Calculated properties

formula	space group	functional	remark	E_form [eV/atom]	observed
Cd2HgPbSTe3	Pm	DFT (r2SCAN)	-	-0.43	-
W2Ta	Cmmm	vdW-DF-cx	doubtful: it includes the strain energy of another functional's geometry	-0.10	-
LaPtYZn	Amm2	DFT (r2SCAN)	-	-0.80	-
Ag2In	Cm	DFT (r2SCAN)	-	-0.02	-
Cu2GeSnTe4	I-42m	MACE-MPA-0 (machine-learned potential)	-	-0.10	-
B2PSeTi4	P-6m2	DFT (PBEsol)	-	-0.93	-
Cd2Zn2SeTe3	R3m	DFT (PBEsol)	-	-0.40	-
Al2GaInO6	P-3m1	DFT (r2SCAN)	-	-2.58	-
Ag3Zn	Pm-3m	rSCAN	-	-0.02	-
CaCl2I2Pb	P-1	r²SCAN+rVV10	-	-1.82	-
AgC2N3	Cmcm	MS1	doubtful: it includes the strain energy of another functional's geometry	0.48	-
BaMg3O4	Pm-3m	DFT (r2SCAN)	-	-2.26	-
F2Hg	P3m1	DFT (r2SCAN)	doubtful: it includes the strain energy of another functional's geometry	-1.53	F2Hg (cubic, Fm-3m): formation enthalpy -421 kJ/mol
Ba2FO3Y	P4/nmm	r²SCAN+D3(BJ)	-	-3.52	-
Al4As3P	P-4m2	PET-OMat-S (machine-learned potential)	-	-0.51	-
KNa5H4F2	Cm	DFT-LDA	-	-1.08	-